Computed values

[r²SCAN] Sr2CeIrO6 (space group P21/c): mean Bader charge on strontium atoms = 1.62 e, mean Bader charge on cerium atoms = 2.25 e, mean Bader charge on iridium atoms = 1.82 e, mean Bader charge on oxygen atoms = -1.22 e
[r²SCAN] YbAl3AmO7 (space group Cmm2): mean Bader charge on ytterbium atoms = 1.94 e, mean Bader charge on aluminum atoms = 2.55 e, mean Bader charge on americium atoms = 1.92 e, mean Bader charge on oxygen atoms = -1.64 e